Computed values

Compound; Space group; Case; Theory; Remark; Result
Li2NbO3; Immm; -; MACE-MPA-0 (machine-learned potential); -; "isotropic shear modulus μ (Hill approximation) 84.58 GPa; Young's modulus (Voigt–Reuss–Hill average) 210.9 GPa; Poisson's ratio (Voigt–Reuss–Hill average) 0.247; polycrystalline longitudinal sound velocity 7.462 km/s; shear sound speed (polycrystalline) 4.326 km/s; Debye temperature from elastic wave velocities 675.4 K"
CoNi3Cu3; I4mm; -; DFT-PBEsol; doubtful; heat of formation 0.06 eV atom⁻¹
In3AlP2As2; Cm; -; DFT-HSE06; -; theoretical electronic band gap 1.40 eV
Ba3O; Cmme; -; DFT-HSE06; -; heat of formation -1.28 eV atom⁻¹
rhombohedral bismuth ferrite; R3c; under biaxial strain of +2% in the (11-20) plane, other dimensions fixed; DFT-r2SCAN; -; m_e* 4.40 m_0
MgCuP; P4/nmm; -; BEEF-vdW; -; "isotropic shear modulus μ (Hill approximation) 44.91 GPa; Young's modulus (Voigt–Reuss–Hill average) 115.4 GPa; C11 166.4 GPa; C12 24.78 GPa; C13 67.61 GPa"
La4Ni4Ge2AsP; Imm2; -; DFT-r2SCAN; -; "lattice parameter a 4.105 Å; unit-cell parameter b 16.80 Å; c-axis length 7.141 Å; mass density 7.023 g/cm^3; average nearest-neighbour interatomic distance 2.604 Å; minimum distance from P to its nearest neighbors 2.293 Å"
Sc3Al2N5; I-4m2; -; MGGAC; -; m_e* 0.90 m_0